DFT results

According to LDA, the (11-20) facet of Ti2AlN MAX phase (slab thickness = 7.5 Å) has a WF of 3.40 eV.
According to PET-OMAD-S (machine-learned potential), HfZrSi2 (space group Pmn21) has a Voigt–Reuss–Hill shear modulus of 88.44 GPa and a polycrystalline Young's modulus (Hill) of 219.2 GPa.